DFT results

Formula & Symmetry & System & Functional & Result \\
\hline
WSi2 & I4/mmm & substitutional N on the Si site at a stacking fault on the (110) plane, displacement vector 1/4[1-11] & r2SCAN meta-GGA & Bader charge of N at the site nearest the fault plane -1.78 e; shortest interatomic distance from N at the site adjacent to the fault plane (closest site) 1.724 Å; net atomic charge of N from Bader analysis, far from the fault -1.84 e; nearest-neighbor distance of N far from the fault 1.753 Å; V_rel (far from the fault) -1.1 Å³ \\
beta-Si3N4 & P63/m & Sn on Si's site, charge -2 & r2SCAN meta-GGA & 3-atom average of the N net atomic charge (Bader) at 1.8 Å from the defect center -2.15 e; QTAIM charge of a single N atom 2.7 Å away from the defect centre -2.20 e; 4-atom average of the Si net atomic charge (Bader) at 2.9 Å from the defect center 3.08 e; QTAIM charge of a single N atom 2.9 Å away from the defect centre -2.31 e; 2-atom average of the Si net atomic charge (Bader) at 3.0 Å from the defect center 3.08 e; 2-atom average of the N net atomic charge (Bader) at 3.6 Å from the defect center -2.32 e \\